First-principles data

Ir at a Σ17(530)[001] STGB of bcc Mo, one solute atom per 0.87 nm²
functional: r2SCAN
remark: only its sign was checked against measurements
Rice-Wang embrittlement energy per solute atom, signed negative for embrittlers and positive for cohesion enhancers, solute at its lowest-energy site on either fracture surface: 0.23 eV
ΔW<sub>sep</sub> (solute at its lowest-energy fracture-surface site): 0.04 J m-2

V atom at the [1-100]-axis symmetric tilt grain boundary on the (11-21) plane of hcp Ru, one solute atom per 0.84 nm²
functional: PBEsol
remark: only its sign in r2SCAN was checked against measurements
Rice-Wang embrittlement energy per solute atom, signed negative for embrittlers and positive for cohesion enhancers, solute at its lowest-energy site on either fracture surface: -0.05 eV

interstitial O at the metastable form of the coincidence interface of IrAl(110) with O-terminated α-quartz SiO2(0001), one solute atom per 1.27 nm², matched at 10:6 surface cells, rotated by 0°, SiO2 strained by 1.4% and -0.6%
functional: r2SCAN
remark: this method missed its lab check; an idealized interface, with no sites tried inside the SiO2; the partner has distorted; the clean interface may be only metastable; the host has moments that may be an artifact; the conductor would break within itself first; the fracture surfaces are metastable; the bare oxygen-rich face may have a lower form
ΔW<sub>sep</sub> per solute atom (Rice-Wang), solute on the IrAl fracture surface, negative for embrittlement: -2.33 eV
W<sub>sep</sub>(segregated) − W<sub>sep</sub>(clean) per unit area, solute on the IrAl fracture surface: -0.29 J m-2

interstitial C at the coincidence interface of Pnma NiSi(010) with Ta-terminated WC-type TaN(0001), one solute atom per 1.42 nm², matched at 5:19 surface cells, rotated by 7.4°, TaN strained by 3.5% and -3%
functional: r2SCAN
remark: this method missed its lab check; an idealized interface, with no sites tried inside the TaN; the host has moments that may be an artifact; the conductor would break within itself first
ΔW<sub>sep</sub> per solute atom (Rice-Wang), solute on the NiSi fracture surface, negative for embrittlement: -0.08 eV